DFT results

LAK with a full core hole on r²SCAN geometries run on amorphous InGaZnO4 of low density (4.75 g/cm³), O atom (neighbours Zn at 1.85 Å (which has 3 O), Zn at 1.91 Å (4 O), In at 2.08 Å (6 O)), defect-free, quenched sample 2, 1 eV broadening, energy scale calibrated to ZnO's measured peak (remark: not checked against measurements; a learned potential made the glass) finished: peak cross-section of the O K-edge absorption (1st of 2 peaks) = 0.82 Mb, peak cross-section of the O K-edge absorption (2nd of 2 peaks) = 0.57 Mb
PBEsol ΔSCF on r²SCAN+rVV10 geometries run on α-cristobalite SiO2(101) with 4.9 single silanols per nm², F atom (in C2H5F4W; bonded to W) of the adsorbed product of the step O-WF5* + BEt3 → O-WEtF4* + BEt2F (earlier: WF6 binds at O-H and loses F as HF), coverage 0.61 per nm² (remark: not checked against measurements; the product may have lower forms; less sure, as electrons probably drifted into a level that the hole pulls down) finished: core-level F 1s binding-energy shift (relative to F bonded to W in gaseous WF6) = -1.44 eV